Calculated properties

hexagonal Mg3Ru (P6_3/mmc) | DFT-r2SCAN | energy of formation 0.04 eV per atom
rhombohedral AlSe (R-3m) | rVV10 | volume 25.9 Å³ per atom
cubic Pt3Pb (Pm-3m), on the lattice of Pt3Al | vdW-DF2 (remark: without LO-TO splitting) | top optical phonon 192 cm⁻¹
CaGeO3 perovskite (Pnma), -0.75% biaxial strain in the (100) plane | r2SCAN+D3(BJ) | static permittivity 16.4 [experimental value: CaGeO3 (perovskite, Pnma): static permittivity = 25 (approximate, decompressed high-pressure phase, infrared reflectivity)]
rhombohedral Sc5N4 (R-3m) | RPA@r2SCAN | energy of formation -1.84 eV per atom
tetragonal TaPt2Cu (I4/mmm) | r2SCAN+SOC | density of states within about 0.2 eV of the Fermi level 0.296 states/eV per atom | mean Fermi velocity 3.106 10⁵ m/s
NbMo2Al (Ama2) | rev-vdW-DF2 | density of states within about 0.2 eV of the Fermi level 0.698 states/eV per atom
tetragonal CdHgZn2S4 (P-42m) | DFT-PBEsol (remark: doubtful) | mean electronic relative permittivity 7.199 | mean lattice thermal conductivity at 300 K 4.250 W/(m K) | lattice thermal conductivity across the c axis at 300 K 4.652 W/(m K) | lattice thermal conductivity along the c axis at 300 K 3.446 W/(m K) | mean lattice thermal conductivity at 300 K with a single isotope of each element 4.395 W/(m K) | long-wavelength refractive index (mean over directions) 2.683
Ta3Cr5 (P4/mmm) | DFT-HSE06 | calculated band gap 0.00 eV
Nb3WSn2 (Amm2) | SCAN+rVV10 | energy of formation -0.07 eV per atom
rhombohedral CaIn2P2 (R-3m) | DFT-HSE06 | calculated smallest direct gap 1.174 eV
monoclinic Rb2KNaPt2C4 (Cm) | DFT-PBEsol | mean electron mass 0.23 electron masses
In6N2P2SbAs (P1) | vdW-DF-cx | density of states within about 0.4 eV of the Fermi level 0.087 states/eV per atom
tetragonal LuSi2NbO8 (I-4m2) | sX-LDA | calculated band gap 4.20 eV
orthorhombic Ti3NbIr2 (Cmmm) | N12 | volume 15.1 Å³ per atom
Ba2SrCdS4 (Cmmm) | DFT-PBEsol (remark: without LO-TO splitting) | top optical phonon 263 cm⁻¹
cubic CsTaO3 (Pm-3m) | DFT-HSE06 | calculated smallest direct gap 3.069 eV
tetragonal PbZnTe2 (P-4m2), on the lattice of HgZnTe2 | DFT-r2SCAN | lowest optical phonon at the zone centre (negative if imaginary) -50.36 cm⁻¹
tetragonal ordered InP0.5Sb0.5 (I-42d) | DFT-PBEsol | energy of formation -0.12 eV per atom
orthorhombic Sr2Ag2AsPO8 (Amm2), +1% uniaxial strain along [010] | DFT-PBEsol | volume 14.5 Å³ per atom
tetragonal In2Ga2AlP5 (I-4m2) | DFT-HSE06 | calculated band gap 2.21 eV
AgTaF6 (R-3m) | CAM-B3LYP+SOC | calculated band gap 8.76 eV
Au3Ag4 (Immm), +1.2% uniaxial strain along [010] | EAM (force field) | energy relative to the unstrained cell 0.392 meV/atom | uniaxial stress, positive in tension 0.628 GPa
AlBNP (Pmm2), -1% biaxial strain in the (010) plane | DFT-PBEsol | density of states within about 0.2 eV of the Fermi level 0.169 states/eV per atom | mean Fermi velocity 8.441 10⁵ m/s | energy relative to the unstrained cell 1.139 meV/atom | mean in-plane stress, positive in tension -1.572 GPa